First-principles data

formula  symmetry  system  theory  remark  result
RuZr$_{3}$N$_{4}$ (ruthenium zirconium nitride)  I4/mmm  -  r2SCAN meta-GGA  without LO-TO splitting  highest optical phonon frequency at Γ 573 cm-1
vanadium diboride (VB$_{2}$)  P6/mmm  cell parameters taken from TaB$_{2}$  DFT (PBE)  -  bulk resistivity × MFP, basal plane 8.338 10⁻¹⁶ Ω m²; c-axis resistivity scaling figure of merit (ρ$_{0λ}$) 6.399 10⁻¹⁶ Ω m²
hexagonal trilithium antimonide  P6$_{3}$/mmc  -  PET-OMAD-S (machine-learned potential)  -  G$_{H}$ 23.10 GPa; E$_{Hill}$ 54.62 GPa; elastic stiffness coefficient c$_{11}$ 73.64 GPa; elastic stiffness coefficient c$_{12}$ 15.41 GPa; elastic stiffness coefficient c$_{13}$ 1.56 GPa; elastic stiffness coefficient c$_{33}$ 74.22 GPa
wurtzite aluminium nitride  P6$_{3}$mc  +1% (0001) biaxial strain  MEAM (force field)  -  strain-induced change in total energy 2.290 meV/atom; ⟨σ$_{∥}$⟩ (tension positive) 3.405 GPa